DFT results

| Crystal | Space group | System | Functional | Remark | net magnetization [μB/atom] |
|---|---|---|---|---|---|
| Ti₃Ru(110) surface | Fm3̄m | d_slab = 4.4 Å | BEEF-vdW | - | 0.49 |
| Sc₃Co₂RhPt₆ | C2/m | - | SOGGA11 | - | 0.32 |
| LaTiGe(100) surface | P4/nmm | d_slab = 10.3 Å | HSE12s | - | 0.26 |
| MgMnRhPt(110) surface | F4̄3m | d_slab = 4.3 Å | DFT (LDA) | - | 0.97 |
| Mo₂Ru₃Ni(112̄0) surface | P6̄m2 | d_slab = 6.8 Å | DFT (LDA) | doubtful: the run may have ended in a false, metastable or unconverged electronic or spin state | 0.01 |
| VPt7 | I4/mmm | (100) surface, 3.9 Å film | DFT (LDA) | - | 0.00 |
| Co₂AlSi(110) surface | P4/mmm | d_slab = 3.8 Å | DFT (LDA) | doubtful | 0.25 |
| CuTa₂O₆(100) surface | P1̄ | d_slab = 10.9 Å | r2SCAN+rVV10 | not the ground state | 0.11 |
| RhMn₃Te₈ | R3̄m | - | hybrid DFT (HSE06) | - | 0.73 |
| PtHg | - | (110) surface slab, approximately 8 Å thick, with Mn on the outermost Hg sites | DFT (PBEsol) | - | 1.19 |
| NbMn₄P₂(100) surface | P4₂/mnm | d_slab = 6.7 Å | DFT (PBEsol) | doubtful | 0.66 |
| CaFeO₂Cl(100) surface | C2/m | d_slab = 4.7 Å | hybrid DFT (HSE06) | not the ground state | 0.60 |
| Mn₅CoNi₄ | P4/m | - | DFT (r2SCAN) | - | 2.39 |
| Fe₂CoNi₃(100) surface | Cmmm | d_slab = 3.5 Å | r2SCAN+rVV10 | - | 1.76 |
| LaIrCoO6 | P312 | (11-20) surface, 10.1 Å film | hybrid DFT (HSE06) | doubtful | 0.22 |
| L21 TaCo₂Al(110) surface | - | d_slab = 8.3 Å | HISS | - | 0.52 |